Simulation summary

La5As4Sb in C2/m by DFT-PBEsol → mean bond length at the As site for 6-fold coordination 3.069 Å
Tl3SbAs2Te6 in C2/m by DFT-r2SCAN → mean bond length at the As site for 6-fold coordination 2.938 Å, mean bond length at the Sb site for 6-fold coordination 3.077 Å
SnAs4S7 in Cm by DFT-PBEsol → mean bond length at the As site for 6-fold coordination 2.650 Å
Sc6As2PSb2Bi in C2/m by DFT-r2SCAN → mean bond length at the As site for 6-fold coordination 2.758 Å, mean bond length at the P site for 6-fold coordination 2.707 Å
Bi2Sb2As3P in Cm by DFT-r2SCAN → mean bond length at the As site for 6-fold coordination 3.043 Å, mean bond length at the P site for 6-fold coordination 3.031 Å
Sc12SbAsSe10 in C2/m by DFT-r2SCAN → mean bond length at the As site for 6-fold coordination 2.656 Å, mean bond length at the Sb site for 6-fold coordination 2.842 Å
CsRbNa4AsP in C2 by DFT-HSE06 → mean bond length at the As site for 6-fold coordination 3.026 Å, mean bond length at the P site for 6-fold coordination 2.942 Å